Computed values

At the rev-vdW-DF2 level, EtCp adsorbed on Ni/Si-terminated NiSi(111) shows a shortest bond from adsorbate C to surface Si of 1.92 Å and a longest C-C bond length within the adsorbate of 1.55 Å. At the rev-vdW-DF2 level, CH₂CCHC on the Co/Si-terminated (110) surface of CoSi₂ shows a shortest bond from adsorbate C to surface Si of 1.87 Å, a shortest bond from adsorbate C to surface Co of 1.90 Å, a longest C-C bond length within the adsorbate of 1.46 Å and a longest C-H bond length within the adsorbate of 1.10 Å. According to rev-vdW-DF2, Si-terminated PtSi(011) slab (axes b < a < c) carrying adsorbed CHCHCH has a shortest bond from adsorbate C to surface Si of 1.85 Å, a shortest bond from adsorbate C to surface Pt of 2.27 Å, a longest C-H bond length within the adsorbate of 1.10 Å and a longest C-C bond length within the adsorbate of 1.47 Å. According to rev-vdW-DF2, SiI2CH2CHCH2 adsorbed on Si-terminated IrSi(011) (axes b < a < c) (remark: some starts fell apart, so it may be short-lived) has a shortest bond from adsorbate C to surface Si of 1.95 Å, a shortest bond from adsorbate Si to surface Ir of 2.29 Å, a shortest bond from adsorbate I to surface Si of 2.76 Å, a longest C-C bond length within the adsorbate of 1.57 Å, a C-Si bond length within the adsorbate of 1.90 Å and a longest Si-I bond length within the adsorbate of 2.68 Å. According to rev-vdW-DF2, CH₃CCH₂ on (131)-oriented C54 TiSi₂ with a mixed Si/Ti terminating layer (crystal axes chosen so that a < b < c) has a shortest bond from adsorbate C to surface Si of 1.94 Å, a shortest bond from adsorbate C to surface Ti of 2.23 Å, a shortest bond from adsorbate H to surface Ti of 2.12 Å, a longest C-H bond length within the adsorbate of 1.14 Å and a C-C bond length within the adsorbate of 1.52 Å. According to rev-vdW-DF2, the CH₃C(CH)(CH₃)N adsorbate on the Si termination of hexagonal MoSi₂(101̄1) has a shortest bond from adsorbate C to surface Si of 1.91 Å, a shortest bond from adsorbate N to surface Si of 1.79 Å, a shortest bond from adsorbate N to surface Mo of 2.30 Å, a longest C-C bond length within the adsorbate of 1.54 Å and a C-N bond length within the adsorbate of 1.49 Å. At the rev-vdW-DF2 level, CNH adspecies on the Si termination of NbSi₂(101̄2) shows a shortest bond from adsorbate C to surface Si of 1.86 Å, a shortest bond from adsorbate C to surface Nb of 2.29 Å, a shortest bond from adsorbate N to surface Si of 1.86 Å, a shortest bond from adsorbate N to surface Nb of 2.35 Å, a C-N bond length within the adsorbate of 1.40 Å and a N-H bond length within the adsorbate of 1.03 Å. According to rev-vdW-DF2, CH₃CH₂CH₂ adspecies on the Si termination of NiSi₂(111) has a shortest bond from adsorbate C to surface Si of 1.90 Å and a C-C bond length within the adsorbate of 1.53 Å.